Computed values

compound; functional; remark; electronic reaction energy [eV]; reaction free energy with each gas at 1 bar (200 °C) [eV]; reaction free energy with each gas at 1 bar (300 °C) [eV]; reaction free energy with each gas at 1 bar (400 °C) [eV]
reaction MoBr4(g) + N2H4(g) → Mo(s) + N2(g) + 4 HBr(g); RPBE//rev-vdW-DF2; this method missed its lab check, putting depositions too far uphill; 0.64; -1.68; -2.05; -2.43